r²SCAN molecular dynamics gives the recoil ejection of F from the surface of (110)-oriented tungsten with 28.3 × 10¹⁴ fluorine atoms/cm² added to its bare surface (kick along the outward normal to the F atom, which has 1 F-W bond to the surface and is outermost, 0.85 nm² cell at 0 K, one trajectory after a recoil of 6.796 eV) a highest force resisting the escape of F from the surface of 4.76 eV/Å, a vertical distance risen by F at the point of strongest force of 0.45 Å, an outgoing angle θ_out measured from the normal as the F gets clear of the surface of 8 °, a lateral KE of the ejected F as it comes clear of 0.02 eV, a substrate kinetic energy as the fluorine atom escapes from the surface of 0.48 eV and a largest displacement of any substrate atom when the fluorine atom breaks free of the surface of 0.32 Å.